With PBE0-D3(BJ)/SMD//B3LYP-D4, we obtain for the aqueous cleavage of the Ge-O bond of Ge(OH)3-OGe(OH)3 (a cluster model of GeO2) by HF (no further explicit waters, etchant at 1 mol/L, associative path) (remark: this method missed its lab check) a Gibbs free energy of association of the separated reactants into the reactant complex at 25 °C of -3.8 kJ mol⁻¹, a ΔG at 25 °C from the separated reactants to the first transition state (Ge–F bond formation with hydrogen transfer) of 57.3 kJ mol⁻¹, a relative Gibbs energy of the intermediate adduct (25 °C, separated reactants taken as zero) of -6.3 kJ mol⁻¹, a ΔG(TS2, Ge–O cleavage + H transfer) vs. separated reactants at 25 °C of 59.5 kJ mol⁻¹ and a Gibbs energy ΔG of the post-reactive complex relative to the reactants at infinite separation (25 °C) of -6.3 kJ mol⁻¹. With r²SCAN-D4/SMD//B3LYP-D4, we obtain for the aqueous cleavage of the Si-H bond of Si(SiH3)3-H (a cluster model of silicon) by HF (1 further explicit water, etchant at 1 mol/L, direct path with no adduct) (remark: this method missed its lab check) a Gibbs free energy of association of the separated reactants into the reactant complex at 25 °C of 24.1 kJ mol⁻¹, a ΔG(separated reactants → TS) at 25 °C for Si–H rupture accompanied by Si–F formation and 2 H transfers of 139.0 kJ mol⁻¹ and a Gibbs energy ΔG of the post-reactive complex relative to the reactants at infinite separation (25 °C) of -23.0 kJ mol⁻¹. Calculations on Si-C bond breaking by F⁻ in the water-solvated Si(OH)3-CH3 cluster model of a low-dielectric-constant organosilicate (with 2 extra explicit water molecules and 1 M etchant, via an associative route) with PBE0-D3(BJ)/SMD//B3LYP-D4 (remark: this method missed its lab check) yield a Gibbs free energy of association of the separated reactants into the reactant complex at 25 °C of -2.7 kJ mol⁻¹, a G(TS1) − G(separated reactants) for Si–F formation at 25 °C of 50.3 kJ mol⁻¹, a relative Gibbs energy of the intermediate adduct (25 °C, separated reactants taken as zero) of 35.4 kJ mol⁻¹, a ΔG_TS2 relative to the free reactants (Si-C breaking with H transfer, T = 25 °C) of 143.2 kJ mol⁻¹ and a Gibbs energy ΔG of the post-reactive complex relative to the reactants at infinite separation (25 °C) of -61.6 kJ mol⁻¹. With LC-ωPBE-D3(BJ)/SMD//B3LYP-D4, we obtain for the aqueous oxidation of the Si-P bond of SiH2(OH)-PH2 (a cluster model of phosphorus-doped silicon) by H2SO5 (1 mol dm⁻³ preassociated etchant, 3 further water molecules treated explicitly, oxidation in more than one elementary step) (remark: this method missed its lab check) a Gibbs free energy of association of the separated reactants into the reactant complex at 25 °C of 15.7 kJ mol⁻¹, a Gibbs energy of the first transition state relative to the separated reactants (P-O forms, O-O breaks and H transfer, 25 °C) of 101.3 kJ/mol, a Gibbs energy of the first intermediate relative to the separated reactants (with the bond whole after the oxidant has split, 25 °C) of -330.6 kJ/mol, a Gibbs energy of the second intermediate relative to the separated reactants (with the bond whole after the oxidant has split, 25 °C) of -343.6 kJ/mol, a Gibbs free energy of TS3 (Si–O bond formation with H transfer) relative to the separated reactants at 25 °C of -330.7 kJ mol⁻¹ and a Gibbs energy of the third intermediate relative to the separated reactants (adduct after the oxidant has split, 25 °C) of -353.5 kJ/mol.